DFT results

HISS gives a Ge dangling bond with three Ge back-bonds in the near-interface region of Ge(001) covered by GeO₂ (1.5 Å into the Ge from interface 2, total charge +1, reaction: Ge-H → bare Ge + H in a nearby bond) (remark: one path at one site in one model; the products have a lower arrangement; a carrier stays in the bands, so the reacting atoms have another charge; not checked against measurements) an energy change of the reaction (products minus reactants) of 1.46 eV. RPBE gives trivalent Si center back-bonded to two Si atoms and one O atom near the Si(001)/SiO₂ interface (1.2 Å into the Si from interface 1, total charge 0, reaction: Si• + H2O → Si-OH + H) (remark: one path at one site in one model; the released atom ends up bonded, not free; an end point may not be fully relaxed; the path dips below its start; not checked against measurements) an energy change of the reaction (products minus reactants) of -0.69 eV. HSE06 gives a regular In-O bond near the interface of amorphous SiO2 on amorphous InGaZnO4 (model 2) (0.4 Å into the amorphous SiO2 from interface 1, total charge 0, reaction: among the atoms of In-O + HCl, a step that breaks In-O, In-O and In-O and forms In-O, In-O, In-Cl and Zn-O) (remark: one path at one site in one model; an end point may not be fully relaxed; may include a change elsewhere in the stack; the path dips below its end; not checked against measurements) an energy change of the reaction (products minus reactants) of 0.03 eV. HISS predicts that oxygen vacancy (V_O) in the vicinity of the Si₄O₅N₂/Si(001) interface (0.3 Å into the amorphous Si4O5N2 from interface 1, total charge 0, reaction: Si-Si + NH3 → Si-NH2 + H-Si) (remark: one path at one site in one model; an end point may not be fully relaxed; the path dips below its start; not checked against measurements) has an energy change of the reaction (products minus reactants) of -0.96 eV. r2SCAN predicts that regular network O atom close to the interface of amorphous Al₂O₃ on amorphous InGaZn₄O₇ (1.3 Å into the amorphous Al2O3 from interface 2, total charge +1, reaction: O-H → H on another O, sought towards the channel's middle) (remark: one path at one site in one model; the reactants have a lower arrangement; the products have a lower arrangement; not checked against measurements) has an energy change of the reaction (products minus reactants) of -0.07 eV. HISS gives a Ga dangling bond back-bonded to three N atoms near the interface of SiO₂ on the polar faces of GaN (0.7 Å into the GaN from interface 1, the Ga face, (0001), of GaN against SiO2, total charge 0, reaction: among the atoms of Ga• + HCl, a step that breaks O-H and forms Ga-Cl) (remark: one path at one site in one model; an end point may not be fully relaxed; the end is hardly a minimum; the products have a lower arrangement; not checked against measurements) an energy change of the reaction (products minus reactants) of 1.06 eV. RPBE gives a dangling bond on an N atom bonded to three Ga, near Si₃N₄/polar-GaN interfaces (0.8 Å into the GaN from interface 2, the N face, (000-1), of GaN against Si3N4, total charge 0, reaction: N-H + H′2 → N-H′ + HH′) (remark: one path at one site in one model; an end point may not be fully relaxed; the path dips below its start; not checked against measurements) an energy change of the reaction (products minus reactants) of 0.00 eV. r2SCAN predicts that a Si dangling bond (backed by three C) near the interface of nitrided SiO2 on the polar faces of 4H-SiC (0.7 Å into the 4H-SiC from interface 1, the Si face, (0001), of 4H-SiC against nitrided SiO2, total charge 0, reaction: Si• + H2 → Si-H + H) (remark: one path at one site in one model; the end was held apart, and is no minimum; the same calculation in HSE06 missed its lab check) has an energy change of the reaction (products minus reactants) of 0.60 eV. RPBE predicts that a Si dangling bond back-bonded to three N atoms near the interface of Si₃N₄ on the polar faces of Al₀.₂₅Ga₀.₇₅N (1.0 Å into the amorphous Si3N4 from interface 2, the N face, (000-1), of Al0.25Ga0.75N against Si3N4, total charge 0, reaction: Si-H → bare Si + H on a nearby anion) (remark: one path at one site in one model; not checked against measurements) has an energy change of the reaction (products minus reactants) of 1.33 eV. HSE06 gives a regular Ga-O bond near the interface of amorphous HfO2 on amorphous InGa3Zn2O8 (2.2 Å into the amorphous InGa3Zn2O8 from interface 1, total charge 0, reaction: Ga-O + HF → Ga-F + H-O) (remark: one path at one site in one model; the bonds that change differ from those named; an end point may not be fully relaxed; the path dips below its start; the path dips below its end; the products have a lower arrangement; not checked against measurements) an energy change of the reaction (products minus reactants) of 0.21 eV. HISS gives dangling bond on a silicon atom with two Si and one O nearest neighbors, in the vicinity of the interface of the Si(001)/SiO₂/HfO₂ stack (0.6 Å into the Si from interface 1, the upper (001) face of Si against SiO2, total charge 0, reaction: Si• + H2S → Si-SH + H) (remark: one path at one site in one model; the released atom ends up bonded, not free; not checked against measurements) an energy change of the reaction (products minus reactants) of -1.05 eV. HISS predicts that a Si dangling bond with three Si back-bonds in the near-interface region of Si(001) covered by Al₂O₃ (0.9 Å into the Si from interface 1, the upper (001) face of Si against Al2O3, total charge 0, reaction: Si-H + H2O → Si-OH + H2) (remark: one path at one site in one model; an end point may not be fully relaxed; the path dips below its end; not checked against measurements) has an energy change of the reaction (products minus reactants) of -0.32 eV.